Relaxed structures from a DFT study of interstitial O near the interface of amorphous Al2O3 on amorphous In3GaZn2O8

They can include metastable forms and reference structures, such as a clean host or a free molecule. Learned potentials proposed many of the starting structures, and made any amorphous part.

A periodic cell (Al104Ga20In60O317Zn40, charge +2), relaxed in HSE06:
541
Lattice="11 11 0 -11 11 0 0 0 26.1985" pbc="T T T"
O 7.554 9.388 0.228
O -3.475 9.51 0.24
O 0.32 10.123 0.228
O 0.334 21.018 0.185
In -2.76 3.517 0.307
In -2.738 14.492 0.412
O 5.506 7.118 0.646
O -5.445 7.213 0.628
In 2.579 14.728 0.62
In 2.59 3.658 0.676
Zn -7.398 11.284 0.736
Zn -4.156 11.245 0.782
Zn 7.013 11.176 0.767
Zn 3.585 11.279 0.751
Ga -5.257 5.317 1.007
O 5.992 14.134 1.046
O -1.733 16.131 1.028
In 3.434 7.406 1.097
O 1.303 7.782 1.144
In -1.633 9.24 1.08
Ga -5.285 16.229 1.085
In 3.498 18.473 1.147
In -1.583 20.045 1.05
O -1.804 5.111 1.174
In -0.116 6.255 1.199
O -5.014 14.184 1.171
O 1.341 18.698 1.162
O 3.828 5.173 1.435
O 3.869 16.216 1.389
In 0.124 16.997 1.407
Zn -0.002 2.176 1.519
Zn 0.092 13.389 1.642
O -1.869 2.255 1.669
O -1.778 13.244 1.734
O -7.731 9.634 1.758
O 3.267 9.63 1.762
O -7.635 12.933 1.858
O 3.289 12.976 1.877
Zn -9.682 9.722 1.966
Zn 1.329 9.746 1.983
O -1.603 7.563 2.349
O 1.09 14.959 2.273
O 1.287 3.367 2.426
O 5.904 11.073 2.356
O -1.496 18.438 2.376
O 8.856 10.481 2.51
O -5.154 11.118 2.455
O -2.141 10.541 2.639
O -10.177 11.662 2.616
O 0.889 11.766 2.647
O -4.524 5.611 2.741
In 5.391 13.054 2.662
Zn -2.512 16.696 2.721
Zn -2.609 5.787 2.777
In -5.69 13.117 2.799
O -4.444 16.647 2.755
O -6.959 7.226 3.232
O 3.8 7.176 3.178
Ga -8.76 12.69 3.389
Zn 4.071 16.035 3.374
Zn -2.143 2.7 3.481
Zn 4.013 5.159 3.46
O 0.471 6.373 3.502
Ga 2.412 12.544 3.503
In 4.156 9.345 3.629
In -6.763 9.601 3.594
Ga 10.266 10.985 3.583
Ga -0.658 11.076 3.571
Zn -2.124 13.686 3.558
O 0.631 17.486 3.629
O 0.217 9.389 3.658
O 0.214 20.363 3.65
O 7.161 12.934 3.943
In 7.204 10.601 4.021
O -3.865 12.984 3.958
In 0.616 4.314 4.138
O -1.53 4.45 4.137
Ga -0.848 7.677 4.051
O 4.643 14.339 4.055
O -1.532 15.471 4.054
Ga -0.774 18.685 4.092
O 6.05 8.878 4.214
In -3.746 10.731 4.17
O -6.313 14.54 4.175
Zn 2.18 7.035 4.302
O -4.929 9.011 4.262
O 3.573 11.309 4.292
O -7.507 11.489 4.277
In 0.67 15.429 4.303
Zn 2.396 18.085 4.326
In -4.875 6.952 4.455
O -0.984 1.47 4.623
In 6.42 6.839 4.569
O -0.986 12.462 4.675
O 2.718 16.23 4.849
O 2.44 5.203 4.913
O -2.593 7.062 4.878
O 1.758 13.557 4.907
O -2.471 18.125 4.947
O 1.702 2.57 4.977
O 2.841 8.632 5.234
O -8.103 8.766 5.21
Zn 1.088 9.417 5.435
O 8.817 10.131 5.394
Zn 1.121 20.463 5.415
In 6.158 13.899 5.522
O -4.446 5.011 5.574
O -2.174 10.147 5.605
In -4.714 13.927 5.611
O -4.123 16 5.704
O -0.211 7.923 5.834
In -2.406 5.075 5.945
O -0.205 19.068 5.906
O -4.638 11.524 6.021
Zn 4.347 11.508 6.046
O 6.467 11.523 6.012
Zn -6.673 11.587 6.031
In -2.008 15.91 6.089
O 5.104 6.879 6.228
In 8.781 12.075 6.238
O -5.927 7.01 6.285
In 2.961 14.899 6.34
O 0.189 15.849 6.307
In 2.977 3.868 6.358
Zn 1.138 1.5 6.513
O -0.228 4.016 6.544
In -1.876 12.028 6.539
Zn 1.089 12.583 6.527
O 4.442 13.396 6.602
O -6.49 13.461 6.624
O -3.022 3.032 6.67
In -2.159 19.369 6.733
In -2.177 8.382 6.778
O -2.915 13.94 6.774
O 1.057 10.641 6.871
O -10.135 10.673 6.871
O -0.411 2.754 7.147
In 3.877 8.232 7.097
In -7.164 8.351 7.125
Zn 0.358 17.579 7.088
O 0.705 4.742 7.346
Zn -5.295 5.511 7.297
Zn 0.276 6.685 7.295
Zn -5.192 16.445 7.309
O -1.724 6.307 7.505
O 4.356 10.257 7.547
O -0.456 13.112 7.489
O -6.719 10.365 7.606
O -1.672 17.387 7.622
O 2.129 2.531 7.848
O 2.084 13.737 7.825
O 1.804 7.801 7.878
O -3.856 8.711 7.924
O 7.218 8.771 7.928
O 1.73 18.827 7.867
In -4.558 10.75 8.01
In 6.464 10.765 8.017
O 4.091 4.691 8.105
O 4.079 15.699 8.107
Ga 0.924 9.493 8.266
O 8.46 11.685 8.251
Ga 0.859 20.509 8.272
O -2.622 11.513 8.459
O -0.799 8.932 8.671
In -6.952 13.494 8.732
In 3.998 13.487 8.712
O -4.223 4.837 8.841
In 7.761 13.807 8.802
O -5.016 12.703 8.948
O 5.974 12.707 8.92
In -3.234 13.794 8.871
O -4.215 15.841 8.911
O -0.877 20.205 8.871
In 0.444 3.159 9.164
Zn -2.406 5.571 9.214
O -6.657 8.05 9.204
O 4.413 8.005 9.181
In 0.331 13.983 9.157
Zn -2.386 16.6 9.254
O -1.578 3.831 9.679
Zn 2.228 7.523 9.838
In -4.473 8.112 9.821
In 6.571 8.122 9.821
O -9.153 9.682 9.82
O -1.6 14.845 9.755
Zn 2.241 18.551 9.818
O 0 1.229 9.864
O 1.82 9.619 9.87
In 3.988 10.033 9.853
In -7.009 10.087 9.897
O 3.328 11.967 9.94
In 4.768 5.235 10.049
O 6.118 10.158 10.126
In 9.332 11.087 10.082
O -7.576 12.061 10.111
In 4.736 16.207 10.06
O -4.888 10.138 10.153
Ga -0.89 8.031 10.318
In -1.8 11.147 10.316
O -0.092 12.231 10.295
O 1.899 3.826 10.408
O -2.534 7.164 10.354
O 1.753 14.805 10.419
O -2.52 18.207 10.41
Ga -0.889 19.092 10.401
O 0.476 6.869 10.588
Zn -9.412 11.5 10.596
O 0.492 17.955 10.644
Zn 1.585 11.446 10.673
O 4.564 14.245 10.7
O -6.359 14.294 10.734
O 8.019 12.639 10.814
Zn 5.968 12.591 10.908
O -3.065 12.726 10.947
Zn -5.082 12.665 10.961
O 3.16 17.351 11.046
O 3.183 6.363 11.059
O -5.045 6.512 11.104
O 5.982 6.528 11.119
O -1.198 9.494 11.484
O -1.162 20.578 11.543
Ga -7.979 13.822 11.605
Ga 2.94 13.896 11.603
In -1.882 2.986 11.914
In 1.418 5.349 11.865
In 1.354 16.382 11.872
O -7.286 9.539 12.032
O 3.74 9.528 12.014
In -1.852 14.035 11.959
Zn -3.196 6.439 12.133
Zn -3.183 17.476 12.182
In -6.549 7.481 12.304
In 4.488 7.478 12.313
O -8.991 12.402 12.254
O 2.111 12.401 12.296
O -0.183 3.972 12.362
O -0.186 15.014 12.473
O -3.133 4.561 12.568
O -4.805 8.533 12.737
O 6.224 8.534 12.749
O -5.689 12.226 12.723
O 5.388 12.211 12.675
O -3.073 15.619 12.671
Zn -5.511 10.33 12.849
Zn 5.515 10.324 12.842
O 2.91 4.151 12.867
O 2.893 15.226 12.852
O -1.002 1.413 13.27
Ga -1.102 8.967 13.289
O -0.977 12.408 13.288
Ga -1.09 20.032 13.327
O -2.335 7.594 13.476
O -2.304 18.637 13.514
Ga 0.812 1.464 13.598
In 2.453 9.43 13.646
Ga 0.844 12.467 13.595
O 0.605 8.388 13.71
In -8.549 9.461 13.678
O 0.605 19.426 13.764
O 0.828 5.692 13.948
O 3.386 7.506 14.006
O 0.838 16.716 14.013
O 3.391 18.543 14.025
Al -0.089 4.232 14.091
Ga -5.097 13.049 14.228
Ga 5.898 13.05 14.201
O 5.66 14.887 14.248
Al -0.047 15.241 14.202
Al -3.506 4.245 14.271
O -5.328 14.891 14.291
Al -3.506 15.238 14.333
Zn 3.838 4.483 14.419
O -3.281 13.432 14.428
O 7.709 13.437 14.41
Zn 3.837 15.496 14.41
O 1.357 10.964 14.53
In -3.895 8.504 14.607
In 7.122 8.518 14.626
O -9.634 11.004 14.569
O 0.899 2.92 14.716
O -4.655 10.46 14.693
O 6.353 10.466 14.695
O 0.948 13.898 14.742
O -1.587 9.942 14.804
O -1.608 4.538 14.922
Al 0.72 7.091 14.925
O 9.422 9.979 14.857
Al 0.724 18.125 14.97
O -1.549 15.486 15.121
In -1.85 12.092 15.207
In 9.12 12.108 15.208
O -3.752 5.727 15.345
O -3.719 16.715 15.398
O -7.952 9.405 15.739
O 3.042 9.368 15.708
O -0.823 7.262 15.829
O 4.037 5.778 15.941
Al -2.046 5.962 15.915
Al 3.616 7.624 15.858
Al -7.377 7.651 15.875
O -5.748 12.584 15.945
O 5.254 12.588 15.923
O 4.041 16.791 15.931
O -0.814 18.286 15.885
O -5.393 7.698 15.971
O 5.608 7.687 15.958
Al -2.033 16.991 16
O 1.889 6.856 16.19
Al 1.815 10.531 16.242
O 1.906 17.896 16.223
O 2.996 3.538 16.274
Al -1.249 8.97 16.287
Al -9.185 10.56 16.284
Al -4.853 11.073 16.309
Al 6.141 11.078 16.309
O 3.017 14.547 16.283
Al -1.244 19.995 16.335
Al -5.241 5.877 16.416
Al 5.754 5.87 16.424
Al 1.185 2.666 16.47
Al 1.233 13.656 16.514
O -2.936 8.501 16.618
O 8.065 8.501 16.637
O -0.648 2.102 16.665
Al 2.355 5.193 16.723
O -0.609 13.078 16.677
Al 2.369 16.213 16.707
O -3.169 11.428 16.777
O 7.817 11.437 16.798
O 0.276 9.727 16.909
O 2.062 12.145 16.853
O -8.988 12.184 16.903
Al 4.549 13.889 16.95
O 0.284 20.752 16.948
Al -6.467 13.888 16.96
O 0.65 15.342 17.017
O 0.631 4.31 17.073
O -5.272 15.197 17.241
O 5.742 15.2 17.23
O -5.512 9.866 17.412
O 5.484 9.858 17.401
Al -1.222 14.615 17.353
Al -1.232 3.58 17.465
O -2.12 5.153 17.484
Al -4.47 8.298 17.502
Al 6.524 8.288 17.502
O -2.107 16.2 17.581
O -2.955 13.918 17.802
O -7.172 7.781 17.872
O 3.823 7.759 17.862
O 8.03 13.902 17.882
O -4.372 6.427 17.98
O -4.39 17.428 17.977
Al -3.732 4.487 18.125
Al -3.739 15.477 18.122
O -8.425 10.304 18.225
O 2.579 10.265 18.196
Al -6.935 9.434 18.348
Al 4.068 9.411 18.336
Al -3.087 12.265 18.329
Al 7.907 12.242 18.363
O 4.203 13.04 18.434
O 2.519 5.315 18.471
O -6.812 13.068 18.456
O 2.532 16.329 18.457
Al 0.817 9.631 18.646
Al 2.535 12.14 18.682
Al -8.468 12.179 18.726
Al 0.824 20.651 18.688
O 1.43 13.595 18.757
O 1.405 2.591 18.883
Al 2.683 6.977 18.956
Al 2.689 17.989 18.958
Al 1.085 4.385 19.122
O 1.302 8.013 19.142
Al 1.087 15.394 19.074
O -0.826 3.511 19.247
O 6.458 11.619 19.175
O -4.537 11.655 19.15
O -0.79 14.524 19.156
O 1.318 19.037 19.184
O -4.188 8.575 19.253
O 6.795 8.561 19.254
O -0.86 9.116 19.266
O -1.672 11.914 19.337
O -0.867 20.11 19.261
O 9.311 11.905 19.391
O 0.034 16.787 19.449
O 0.009 5.764 19.489
O 0.787 11.23 19.52
Al -0.117 12.879 19.495
Al -0.126 1.868 19.602
O -10.25 11.216 19.61
Al -3.793 6.852 19.707
Al -3.804 17.83 19.7
O -3.506 4.785 19.887
Al -0.347 7.466 19.922
Al 5.057 12.569 19.941
O -3.517 15.776 19.873
Al -1.577 16.07 19.93
Al -0.351 18.466 19.916
Al -1.582 5.067 20.044
Al -5.933 12.591 19.962
O -2.093 17.84 20.043
O -2.088 6.84 20.078
O -6.489 9.404 20.139
O 4.507 9.395 20.131
Al -1.537 10.389 20.238
Al -4.641 10.043 20.28
Al 6.36 10.019 20.286
Al 9.472 10.365 20.264
O -7.656 11.927 20.396
O 3.347 11.903 20.378
O 3.424 17.811 20.549
O 3.401 6.806 20.551
O 1.795 4.349 20.941
O -5.075 6.442 20.891
O 5.905 6.421 20.873
O 5.887 13.888 20.934
O 1.831 15.328 20.889
O -3.044 10.264 21.048
O -5.101 13.878 20.964
O 7.958 10.201 21.07
O 0.448 12.928 21.23
O 0.401 1.915 21.339
Al -6.19 7.817 21.3
Al 4.788 7.791 21.279
Al -4.882 15.67 21.322
Al 6.112 15.694 21.322
Al 0.947 11.219 21.41
O -5.443 11.417 21.374
O 5.562 11.411 21.393
O 2.065 9.855 21.545
Al -7.223 10.538 21.467
Al 3.773 10.508 21.461
Al -10.079 11.193 21.51
O 0.168 7.459 21.622
O -8.926 9.846 21.563
O -1.175 15.655 21.612
Al 2.93 16.517 21.629
O 0.134 18.449 21.633
O -1.208 4.646 21.73
Al 2.919 5.527 21.66
O -0.597 10.45 21.704
O -0.614 21.378 21.752
O -4.852 8.849 21.96
O 6.115 8.81 21.953
Al 1.345 3.122 22.125
Al 1.363 14.11 22.072
O 4.334 4.595 22.208
Al 6.441 12.757 22.242
O 4.349 15.6 22.211
Al -4.508 12.728 22.297
Al 1.681 8.186 22.398
Al 1.704 19.155 22.384
Al 0.095 16.757 22.502
Al 0.12 5.796 22.582
O -7.394 8.26 22.599
O 3.601 8.278 22.587
Al 7.542 9.489 22.622
Al -3.462 9.637 22.636
O 8.125 13.192 22.734
O -2.848 13.326 22.69
O -3.841 4.819 22.84
O 1.893 6.345 22.836
O -3.836 15.87 22.83
O 1.865 17.3 22.791
Al -2.256 3.956 22.977
O -8.257 13.42 23.01
O 2.757 13.417 22.986
Al -2.183 15.125 22.977
O -7.035 10.937 23.277
O 3.96 10.905 23.27
O 0.622 15.039 23.324
O 0.671 4.085 23.393
Al -0.553 10.084 23.404
O -9.998 11.412 23.435
O 0.983 11.459 23.407
O -2.06 19.779 23.433
Al -0.599 20.864 23.41
O -2.033 8.998 23.463
Al -6.885 14.415 23.513
Al 4.126 14.41 23.505
O 7.028 10.944 23.619
O -3.989 11.127 23.553
O -5.435 13.414 23.685
O 5.566 13.374 23.671
Al 2.629 11.856 23.849
O -1.209 16.83 23.765
O -1.038 6.069 23.853
O 0.712 8.868 23.872
Al -8.365 11.867 23.879
O 0.746 19.776 23.865
O 4.944 6.381 24.121
O -5.982 6.451 24.101
Al -4.426 5.798 24.232
Al 4.076 7.843 24.21
Al -6.876 7.902 24.225
Al 8.345 12.155 24.198
Al -4.506 16.712 24.25
Al 5.364 10.7 24.326
Al -5.605 10.82 24.318
Al -2.481 12.539 24.258
Al -1.753 7.497 24.402
Al -1.804 18.299 24.44
O 9.776 11.18 24.524
O -1.693 3.545 24.626
O -1.18 11.369 24.567
O -1.669 14.349 24.61
O -3.449 7.184 24.806
O 5.325 9.019 24.823
O -5.648 9.121 24.804
O -3.496 18.047 24.873
Al 0.038 3.83 24.991
Al 0.059 14.846 24.959
Al 0.497 0.529 25.279
Al 0.515 11.634 25.345
O 3.999 14.347 25.284
O -7.025 14.381 25.299
O 2.763 8.026 25.353
O 2.811 19.023 25.374
O -8.685 11.589 25.546
O 2.33 11.572 25.52
O -4.361 4.72 25.622
Al 0.999 8.498 25.625
O 7.445 12.711 25.612
Al 5.632 13.461 25.566
Al -5.326 13.614 25.588
O -4.45 15.558 25.587
Al 1.016 19.37 25.628
O -3.562 12.796 25.657
O 0.352 2.237 25.784
Al 6.487 8.144 25.84
Al -4.483 8.239 25.803
O 5.154 11.679 25.79
O -5.83 11.766 25.808
O -0.749 18.718 25.779
O -0.785 7.847 25.853
O 0.479 13.34 25.872
O 1.022 15.934 25.965
O 0.922 4.824 26.174
